DFT results

## C2MgN2S2 [P21/c, monoclinic], lattice parameters set to C2HgN2S2 values
r2SCAN+D3(BJ) results
mean NN distance: 1.441 Å
mean Mg-site bond distance (CN = 2): 2.111 Å

## Rb3YBr6 [R-3, rhombohedral]
r2SCAN results
remark: doubtful
directional harmonic mean hole mass ⟨1/m_h*⟩⁻¹: 5.242 m₀

## wurtzite InAs [P63mc], -1.6% uniaxial strain along [0001]
r2SCAN results
mean strain normal to the load axis: 0.353 %

## SrPdCuZn [R3m]
r2SCAN results
electron-phonon resistivity at 300 K: 12.3 μΩ-cm

## SrTiF6 [R-3m, rhombohedral], (0001) in-plane biaxial strain of -2.25%, no out-of-plane cell relaxation
r2SCAN results
computed minimum direct band gap: 4.998 eV

## Au6Sb3Te2Se [Cm]
PET-OMAD-S (machine-learned potential) results
volume: 22.7 Å³ per atom

## AgLiTe [Pnma, orthorhombic]
r2SCAN results
volumetric mass density: 5.705 g/cc
mean NN distance: 2.786 Å
a: 7.457 Å
unit cell dimension b: 4.468 Å
c-axis lattice parameter: 8.471 Å
mean Ag-site bond distance (CN = 16): 3.547 Å

## Al7As6Sb [R3m, rhombohedral]
PBEsol results
remark: without LO-TO splitting
highest Γ-point phonon frequency: 383 1/cm

## Ba2H3Br [P-3m1, trigonal], lattice parameters set to Ba2H3I values
LDA results
computed minimum direct band gap: 2.050 eV

## Mg3TaNb2N6 [C2/m, monoclinic]
r2SCAN results
volumetric mass density: 6.957 g/cc
mean NN distance: 2.162 Å
a: 5.287 Å
unit cell dimension b: 9.155 Å
c-axis lattice parameter: 5.458 Å
conventional unit cell angle β: 108.8 °

## ordered RbLi2P0.5Sb0.5 [Pmm2, orthorhombic], lattice parameters set to Cs2Li4PSb values
HISS+SOC results
softest optical mode frequency at q = 0 (negative if unstable): 31.56 1/cm

## Sr2SeH2 [P-3m1, trigonal]
BEEF-vdW results
remark: without LO-TO splitting
highest Γ-point phonon frequency: 858 1/cm